First-principles data

We ran hybrid DFT (HSE06) on L12 zirconium trialuminide (under an applied pressure of 6 GPa) and found that its lowest optical phonon at the zone centre (negative if imaginary) is 236.9 cm⁻¹.
When NbMoGe2Si2 in Amm2 is calculated with SevenNet-l3i5 (machine-learned potential), the shear modulus (Hill average) is 84.49 GPa, the Young's modulus (Hill average) is 218.9 GPa, the Poisson's ratio (Hill average) is 0.295, the longitudinal speed of sound in a polycrystal is 6.337 km/s, the transverse speed of sound in a polycrystal is 3.416 km/s and the elastic Debye temperature is 461.2 K.
We ran optB88-vdW on Al6PdSc2 in P-3m1 (at the lattice parameters of Y2PdAl6) and found that its density of states within about 0.2 eV of the Fermi level is 0.522 states/eV per atom.
We ran Tersoff (force field) on Si7Ge9 in P3m1 (+1.6% uniaxial strain along [0001]) and found that its energy relative to the unstrained cell is 2.721 meV/atom and its uniaxial stress, positive in tension is 2.533 GPa.
We ran hybrid DFT (HSE06) on Mn2N in P63/mmc and found that its theoretical band gap is 0.0 eV.
We ran DFT (r2SCAN) on orthorhombic tantalum(V) nitride ((010) plane strained biaxially by +1.5%) and found that its lowest optical phonon at the zone centre (negative if imaginary) is 82.20 cm⁻¹, its mean lattice thermal conductivity at 300 K is 10.29 W/(m K) and its mean lattice thermal conductivity at 300 K with a single isotope of each element is 10.29 W/(m K).
When D019 InNi3 ((11-20) plane strained biaxially by +4.5%) is calculated with hybrid DFT (HSE06) (remark: doubtful; without LO-TO splitting), the highest zone-center phonon is 252 cm-1.
We ran SevenNet-0 (machine-learned potential) on P2ScTi in P4/mmm and found that its shear modulus (Hill average) is 48.82 GPa, its Young's modulus (Hill average) is 128.6 GPa, its elastic constant C11 is 190.7 GPa, its elastic constant C12 is 134.1 GPa, its elastic constant C13 is 46.94 GPa and its elastic constant C33 is 225.0 GPa.
We ran DFT (LDA) on BiInS3 in C2/m and found that its volume is 24 Å³/atom.
When BeMg4SSe4 in R3m is calculated with DFT-PBEsol, the hole mass (harmonic mean over directions) is 0.615 m_e.
We ran DFT-PBEsol on antifluorite Li2Te in Fm-3m (-1.5% biaxial strain in the (001) plane, other dimensions held) and found that its lowest optical phonon at the zone centre (negative if imaginary) is 272.6 cm⁻¹, its mean electronic relative permittivity is 5.114, its long-wavelength refractive index (mean over directions) is 2.261 and its birefringence (extraordinary less ordinary index) is 0.007.
When HfNbV4 in F-43m is calculated with hybrid DFT (HSE06), the theoretical band gap is 0.0 eV.
We ran HISS on Ca4ZnO5 in I4 (+3.6% shear strain between [001] and [110]) and found that its theoretical band gap is 5.8 eV.
When CuAl2-type NiTa2 ((001) plane strained biaxially by +1.5%) is calculated with PET-MAD-S 1.6 (machine-learned potential), the lowest optical phonon at the zone centre (negative if imaginary) is 102.3 cm⁻¹.
In experiments on CePdSb (phase not stated), the saturation moment per atom is 0.4 μB. When CePdSb in P63/mmc is calculated with hybrid DFT (HSE06), the magnetic moment is 0.3 μB/atom.
When GaIr2Sc in Fm-3m is calculated with DFT-PBEsol, the density of states within about 0.2 eV of the Fermi level is 0.102 states/eV per atom.
When MgCd7O8 in P3m1 is calculated with GW (G₀W₀@r²SCAN), the theoretical band gap is 0.7 eV.
We ran DFT-PBEsol on BiLaNa2S3Te in Pm (+1% uniaxial strain parallel to [001]) and found that its theoretical smallest direct gap is 2.004 eV.
When NaRhTe2 in P-3m1 is calculated with DFT-PBEsol (remark: doubtful: the gap is so narrow that the bands may be crossed or inverted), the theoretical smallest direct gap is 0.429 eV.
We ran DFT (r2SCAN) on KHBr2 in R-3m and found that its hole mass (harmonic mean over directions) is 1.522 m_e.
When SSb2SeTe in P2/m is calculated with DFT (LDA) (remark: without LO-TO splitting), the highest zone-center phonon is 213 cm-1.
We ran DFT (r2SCAN) on Na3S2Se2Ta in Fmm2 and found that its volume is 25 Å³/atom.
When CoCs2Pd2S4 in Fmmm is calculated with DFT-PBEsol, the magnetic moment is 0.1 μB/atom.
When cadmium diarsenide (CdAs2) in I4_122 ((110) plane strained biaxially by -1.5%) is calculated with DFT (r2SCAN), the lowest optical phonon at the zone centre (negative if imaginary) is 50.04 cm⁻¹.
We ran DFT-PBEsol on YSc2GaO in P4/mmm and found that its resistivity times mean free path, ρλ (in the basal plane) is 13.53 10⁻¹⁶ Ω m², its resistivity times mean free path, ρλ (along c) is 13.07 10⁻¹⁶ Ω m², its Poisson's ratio (Hill average) is 0.254, its longitudinal speed of sound in a polycrystal is 6.083 km/s, its transverse speed of sound in a polycrystal is 3.492 km/s and its elastic Debye temperature is 446.0 K.
When HfSbSc in P4/nmm is calculated with DFT (r2SCAN), the density of states within about 0.2 eV of the Fermi level is 0.769 states/eV per atom, the Drude plasma energy (mean over directions) is 3.407 eV, the Drude plasma energy (in the basal plane) is 3.899 eV, the Drude plasma energy (along c) is 2.102 eV, the resistivity times mean free path, ρλ (mean over directions) is 15.77 10⁻¹⁶ Ω m² and the resistivity times mean free path, ρλ (in the basal plane) is 12.21 10⁻¹⁶ Ω m².
We ran PET-OMAD-S (machine-learned potential) on Si3Sn in P-3m1 and found that its volume is 23 Å³/atom.
We ran DFT (r2SCAN) on CGe3Si2Sn2 in Amm2 (-4.5% uniaxial strain parallel to [001]) and found that its longest distance from Ge to its first shell of neighbours is 2.574 Å and its mean transverse strain is 1.470 %.
When Hf2N3Na in P-3m1 ((0001) plane strained biaxially by -0.5%) is calculated with hybrid DFT (HSE06), the lowest optical phonon at the zone centre (negative if imaginary) is 71.36 cm⁻¹.
When AgIrSn4 in P4/mmm is calculated with PET-OMat-S (machine-learned potential), the elastic constant C44 is 13.61 GPa, the Poisson's ratio (Hill average) is 0.392, the longitudinal speed of sound in a polycrystal is 3.044 km/s, the transverse speed of sound in a polycrystal is 1.281 km/s and the elastic Debye temperature is 149.3 K.
When AsHfNi in P6_3/mmc is calculated with DFT (r2SCAN), the bulk modulus is 171 GPa.
We ran HSE12 on Cu4As in I4/m and found that its density of states within about 0.2 eV of the Fermi level is 0.228 states/eV per atom.